Pd substituted at the W position in non-crystalline WSi₂, sample mean, one value per site / RPBE on r2SCAN geometries (remark: not checked against measurements; a learned potential made the glass; sites were chosen for an easy hop of the host's atom) / impurity–vacancy binding energy with a neighboring V_W (positive values mean attraction) 0.34 eV / migration barrier into a neighboring W vacancy 1.04 eV / vacancy-hop activation energy relative to W self-diffusion (migration barrier difference minus binding energy) -1.53 eV